At the HSE level, one F atom replacing one O atom in a-InGaZnO4 (on a host O site, original nearest neighbours Ga (1.83 Å), Ga (1.85 Å) and Zn (1.96 Å)) (remark: a learned potential made the glass; not checked against measurements; one site in one model) shows a reaction energy of filling the O vacancy (negative if favourable) (from ½F2, charge 0 when empty and +1 when filled, Fermi level at the conduction band minimum) of -4.12 eV and a reaction energy of filling the O vacancy (negative if favourable) (from ½F2, charge +2 when empty and +1 when filled, Fermi level at the conduction band minimum) of -4.18 eV.